Simulation summary

1. PrSb3S6 (P21/m): r2SCAN+rVV10 (remark: 4f moments left out) net magnetic moment 0.0 μB per atom
2. GeWO4 (C2/m): r²SCAN net magnetic moment 0.0 μB per atom
3. potassium manganese telluride KMnTe2 (I-4m2): r²SCAN net magnetic moment 1.0 μB per atom
4. ordered CoGa0.25Al0.75 (Im-3m): r²SCAN net magnetic moment 0.0 μB per atom
5. Cu2AsO4 (P-1): r2SCAN+U net magnetic moment 0.0 μB per atom
6. hafnium niobium carbide HfNbC2 (I4_1/amd): r²SCAN net magnetic moment 0.0 μB per atom
7. platinum beryllium silicide Pt5BeSi2 (P4/nmm): r²SCAN net magnetic moment 0.0 μB per atom
8. Li2In2AlGe2As (Cmc21): r²SCAN net magnetic moment 0.0 μB per atom
9. Mg2GeS3 (P-3m1): r²SCAN net magnetic moment 0.0 μB per atom
10. Fe3GaGeTe3 (P-3m1): r²SCAN (remark: the magnetic order is undecided) net magnetic moment 0.9 μB per atom
11. ordered PtTe0.25Se0.75 (Cm): vdW-DF3-opt2 net magnetic moment 0.0 μB per atom
12. MgCu2Zn (Fm-3m): r²SCAN net magnetic moment 0.0 μB per atom
13. W3Nb3HfLuO20 (Cmm2): r2SCAN+rVV10 net magnetic moment 0.0 μB per atom
14. GaZnLa2SiAsO2 (R3m): r²SCAN net magnetic moment 0.0 μB per atom
15. Ni2V3SiO (Fd-3m): r²SCAN net magnetic moment 0.0 μB per atom
16. lanthanum orthoborate (LaBO3) (Cmcm): r²SCAN net magnetic moment 0.0 μB per atom
17. Cu4Al4Si7P12Se4 (P1): HSE06 net magnetic moment 0.0 μB per atom
18. copper platinum oxide CuPt2O4 (I4_1/a): r2SCAN+U net magnetic moment 0.0 μB per atom
19. Sc12Ni6Ge (Im-3): r²SCAN net magnetic moment 0.0 μB per atom
20. cadmium thioindate (CdIn2S4) (P-42m): r²SCAN net magnetic moment 0.0 μB per atom
21. Pt3In2Sb (P212121): r2SCAN+rVV10 net magnetic moment 0.0 μB per atom
22. radium copper oxide RaCu2O4 (Cmmm): r2SCAN+U net magnetic moment 0.0 μB per atom
23. Na2MgZrS4 (P2/m): r²SCAN net magnetic moment 0.0 μB per atom
24. intermetallic PtIn (Pm-3m): r2SCAN+rVV10 net magnetic moment 0.0 μB per atom
25. calcium lutetium aluminum silicide CaLuAlSi2 (Pnma): r²SCAN net magnetic moment 0.0 μB per atom
26. BiBO3 (Cc): HSE06 net magnetic moment 0.0 μB per atom
27. B2 RhMg: r²SCAN net magnetic moment 0.0 μB per atom
28. yttrium oxide fluoride (YOF) (P4/n): r²SCAN net magnetic moment 0.0 μB per atom
29. cesium cadmium bismuth telluride Cs3CdBiTe (Pmc2_1): r²SCAN net magnetic moment 0.0 μB per atom
30. sodium lead platinum oxide NaPbPt6O8 (Pm-3): PBEsol net magnetic moment 0.0 μB per atom
31. BaGeSi (Pnma): r²SCAN net magnetic moment 0.0 μB per atom
32. barium zinc oxide (BaZnO2) (P3_121): r²SCAN net magnetic moment 0.0 μB per atom